Computed values

orthorhombic Ca2GaSn (Amm2) was studied in r²SCAN, where its density equals 3.95 g/cc, its energy above the lowest-energy combination of other phases equals 20 meV/atom, its cohesive energy per atom equals 3.24 eV per atom and its electronic DOS g(EF) equals 0.37 per eV per atom.

Within r²SCAN, cubic Ga6MnNd2 (Fm-3m) is found to have a density of 7.23 g/cc, an energy above the lowest-energy combination of other phases of -11 meV/atom and an electronic DOS g(EF) of 0.26 per eV per atom.

orthorhombic Ba7In3O2 (Cmmm) was studied in rev-vdW-DF2, where its density equals 5.65 g/cc, its energy above the lowest-energy combination of other phases equals 7 meV/atom and its electronic DOS g(EF) equals 0.66 per eV per atom.

Er3Fe5O12 garnet was studied in r²SCAN, where its density equals 6.99 g/cc and its energy above the lowest-energy combination of other phases equals -9 meV/atom. In experiments on it, the density is 6.859 g/cm³ (garnet, theoretical density from lattice constant).

Within r²SCAN, tetragonal GaMg (I41/a) is found to have a density of 4.12 g/cc, an energy above the lowest-energy combination of other phases of 8 meV/atom, a cohesive energy per atom of 2.44 eV per atom and an electronic DOS g(EF) of 0.31 per eV per atom.

triclinic CuO8W2Zn (P1) was studied in r²SCAN, where its density equals 7.83 g/cc, its energy above the lowest-energy combination of other phases equals 8 meV/atom and its cohesive energy per atom equals 5.63 eV per atom.

Within r2SCAN+rVV10, cubic Au3Te4Ti (P-43m) is found to have a density of 8.23 g/cc, an energy above the lowest-energy combination of other phases of 57 meV/atom, a cohesive energy per atom of 3.55 eV per atom and an electronic DOS g(EF) of 0.62 per eV per atom.

monoclinic CIY (C2/m) was studied in optB86b-vdW, where its density equals 5.17 g/cc, its energy above the lowest-energy combination of other phases equals -35 meV/atom and its electronic DOS g(EF) equals 0.31 per eV per atom.

Within r²SCAN, Ta2NbC2 (C2/c) is found to have a density of 12.27 g/cc, an energy above the lowest-energy combination of other phases of 52 meV/atom, a cohesive energy per atom of 8.17 eV per atom and an electronic DOS g(EF) of 0.33 per eV per atom.

tetragonal BaLa2O2 (I4/mmm) was studied in r²SCAN, where its density equals 4.37 g/cc, its energy above the lowest-energy combination of other phases equals 28 meV/atom, its cohesive energy per atom equals 5.54 eV per atom and its electronic DOS g(EF) equals 0.48 per eV per atom.

rhombohedral ErLa3O6 (R-3) was studied in r²SCAN, where its density equals 6.52 g/cc and its energy above the lowest-energy combination of other phases equals 5 meV/atom.

Ti2ZnB2 (P-6m2) was studied in r²SCAN, where its density equals 5.09 g/cc, its energy above the lowest-energy combination of other phases equals 107 meV/atom, its cohesive energy per atom equals 5.32 eV per atom and its electronic DOS g(EF) equals 0.52 per eV per atom.

Within r²SCAN, orthorhombic Ag2GeS2Te (Imm2) is found to have a density of 5.26 g/cc, an energy above the lowest-energy combination of other phases of 25 meV/atom and a cohesive energy per atom of 3.19 eV per atom.

Hf2SnP (P63/mmc) was studied in r²SCAN, where its density equals 10.27 g/cc, its energy above the lowest-energy combination of other phases equals 55 meV/atom, its cohesive energy per atom equals 5.73 eV per atom and its electronic DOS g(EF) equals 0.71 per eV per atom.

Within r²SCAN, Zn3Sb2 (P-4m2) is found to have a density of 5.99 g/cc, an energy above the lowest-energy combination of other phases of 54 meV/atom, a cohesive energy per atom of 1.91 eV per atom and an electronic DOS g(EF) of 0.18 per eV per atom. In experiments on Zn3Sb2 (phase not stated), the density is 6.327 g/cm³.

CsCd (P-1) was studied in r2SCAN+rVV10, where its density equals 4.40 g/cc, its energy above the lowest-energy combination of other phases equals 22 meV/atom, its cohesive energy per atom equals 1.08 eV per atom and its electronic DOS g(EF) equals 0.56 per eV per atom.

Within r²SCAN, tetragonal BiBr2NdO2 (P4mm) is found to have a density of 7.00 g/cc and an energy above the lowest-energy combination of other phases of 5 meV/atom.

pyrite-type MgTe2 was studied in r2SCAN+rVV10, where its density equals 5.31 g/cc, its energy above the lowest-energy combination of other phases equals -30 meV/atom and its cohesive energy per atom equals 2.99 eV per atom.

Within r2SCAN+rVV10, monoclinic AgGe2Te3 (C2/m) is found to have a density of 6.22 g/cc, an energy above the lowest-energy combination of other phases of 58 meV/atom, a cohesive energy per atom of 3.14 eV per atom and an electronic DOS g(EF) of 0.08 per eV per atom.

Within r²SCAN, Nb7B4C4 (Immm) is found to have a density of 7.51 g/cc, an energy above the lowest-energy combination of other phases of -6 meV/atom, a cohesive energy per atom of 7.42 eV per atom and an electronic DOS g(EF) of 0.19 per eV per atom.

Ti8N5 (P-4m2) was studied in r²SCAN, where its density equals 5.02 g/cc, its energy above the lowest-energy combination of other phases equals 44 meV/atom, its cohesive energy per atom equals 6.31 eV per atom and its electronic DOS g(EF) equals 0.49 per eV per atom.

Within r2SCAN+U, Cr2MoO6 (P42/mnm) is found to have a density of 5.29 g/cc and an energy above the lowest-energy combination of other phases of 12 meV/atom.

hexagonal B4BaRh6 (P6/mmm) was studied in r²SCAN, where its density equals 8.37 g/cc, its energy above the lowest-energy combination of other phases equals 56 meV/atom, its cohesive energy per atom equals 5.81 eV per atom and its electronic DOS g(EF) equals 0.26 per eV per atom.

Within r2SCAN+rVV10, Sr2Pd3Bi5 (Cmc21) is found to have a density of 9.88 g/cc, an energy above the lowest-energy combination of other phases of 39 meV/atom, a cohesive energy per atom of 3.56 eV per atom and an electronic DOS g(EF) of 0.35 per eV per atom.

Within r2SCAN+U, haydeeite (Cl2Cu3H6MgO6) is found to have a density of 3.32 g/cc and an energy above the lowest-energy combination of other phases of -22 meV/atom.

orthorhombic Al2Pd5Zn (Pbam) was studied in r2SCAN+rVV10, where its density equals 9.61 g/cc, its energy above the lowest-energy combination of other phases equals 20 meV/atom, its cohesive energy per atom equals 4.67 eV per atom and its electronic DOS g(EF) equals 0.21 per eV per atom.

Within PBEsol, hexagonal NbTi8 (P6/mmm) is found to have a density of 5.28 g/cc, an energy above the lowest-energy combination of other phases of 39 meV/atom and an electronic DOS g(EF) of 1.16 per eV per atom.

Within r²SCAN, orthorhombic BaGe2Li (Pnma) is found to have a density of 4.68 g/cc, an energy above the lowest-energy combination of other phases of -33 meV/atom, a cohesive energy per atom of 3.46 eV per atom and an electronic DOS g(EF) of 0.22 per eV per atom.

Within r²SCAN, Hf2TaInC2 (P63/mmc) is found to have a density of 12.28 g/cc, an energy above the lowest-energy combination of other phases of 3 meV/atom, a cohesive energy per atom of 7.21 eV per atom and an electronic DOS g(EF) of 0.23 per eV per atom.

tetragonal Ca2O4Pd (I4/mmm) was studied in r²SCAN, where its density equals 4.70 g/cc, its energy above the lowest-energy combination of other phases equals 157 meV/atom, its cohesive energy per atom equals 4.79 eV per atom and its electronic DOS g(EF) equals 0.35 per eV per atom.

Within r2SCAN+rVV10, monoclinic Cd2CsI5 (P21/m) is found to have a density of 4.79 g/cc, an energy above the lowest-energy combination of other phases of 53 meV/atom and a cohesive energy per atom of 2.28 eV per atom.

rhombohedral Ba2GeLi (R3m) was studied in rev-vdW-DF2, where its density equals 3.66 g/cc, its energy above the lowest-energy combination of other phases equals 40 meV/atom and its electronic DOS g(EF) equals 0.74 per eV per atom.